Calculated properties

With r2SCAN-L, we obtain for AgBaOS in Pmmm a density of states within about 0.4 eV of the Fermi energy of 0.467 states/eV per atom.

With vdW-DF-cx, we obtain for AlCo3YZr in R3m a density of states within about 0.4 eV of the Fermi energy of 1.015 states/eV per atom and a mixing enthalpy with respect to R-3m Zr2Co3Al and R-3m Y2Co3Al of 28.10 meV atom⁻¹.

Calculations on Hf2SSeTe4Zr in Cm with r2SCAN+D3(BJ) yield a density of states within about 0.4 eV of the Fermi energy of 0.192 states/eV per atom and a mixing enthalpy with respect to Cm Hf2ZrS5Se and Cm Hf2ZrTe5Se of 10.37 meV atom⁻¹.

With DFT-HSE06, we obtain for Mg6NiPtPd4 in I4/mmm a density of states within about 0.4 eV of the Fermi energy of 0.241 states/eV per atom and a mixing enthalpy with respect to P4/mmm Mg3PtPd2 and P4/mmm Mg3NiPd2 of -8.770 meV atom⁻¹.

With DFT-r2SCAN, we obtain for As2Rh2Sr in P3221 a density of states within about 0.4 eV of the Fermi energy of 0.280 states/eV per atom.

With revTPSS, we obtain for C14 Al2Zr a density of states within about 0.4 eV of the Fermi energy of 0.376 states/eV per atom.

Calculations on CaIn4Bi2 in C2/m with DFT-r2SCAN (remark: doubtful: this method may have relaxed the cell to another structure than the given one) yield a density of states within about 0.4 eV of the Fermi energy of 0.445 states/eV per atom.

Calculations on FeGa2Se4 in I-42m with DFT-PBEsol yield a density of states within about 0.4 eV of the Fermi energy of 0.361 states/eV per atom, an ω_max(Γ) of the simulation cell of 270.6 cm-1 and a highest spin moment of any atom of 3.079 μ_B.

With MS1, we obtain for ordered TiS1.25Te0.75 in P3m1 a density of states within about 0.4 eV of the Fermi energy of 0.429 states/eV per atom.

Calculations on W2Re2TeSSe6 in Pm with HISS yield a density of states within about 0.4 eV of the Fermi energy of 0.293 states/eV per atom.

Calculations on Sc6Bi2SbS3 in C2/m (+1.6% uniaxial strain along [010], other dimensions held) with optB88-vdW yield a density of states within about 0.4 eV of the Fermi energy of 0.528 states/eV per atom.

Calculations on Ge3PbSi2 in P3m1 with optB88-vdW yield a density of states within about 0.4 eV of the Fermi energy of 0.248 states/eV per atom.

Calculations on NiPt2Sc in Cmmm with DFT-HSE06 yield a density of states within about 0.4 eV of the Fermi energy of 0.197 states/eV per atom, a spin polarization around the Fermi energy of -36.13 % and a highest spin moment of any atom of 0.877 μ_B.

Calculations on BC3Mn8 in P422 with DFT (LDA) yield a density of states within about 0.4 eV of the Fermi energy of 1.132 states/eV per atom.

Calculations on B4Zr3 in Immm with r2SCAN+rVV10 yield a density of states within about 0.4 eV of the Fermi energy of 0.419 states/eV per atom.

Calculations on Al3Co2Cu3NiZn3 in Cmm2 with r2SCAN+rVV10 yield a density of states within about 0.4 eV of the Fermi energy of 0.300 states/eV per atom, a spin polarization around the Fermi energy of -1.39 %, a highest spin moment of any atom of 1.126 μ_B and a mixing enthalpy with respect to P4mm NiCuZnAl and P4mm CoCuZnAl of -7.387 meV atom⁻¹.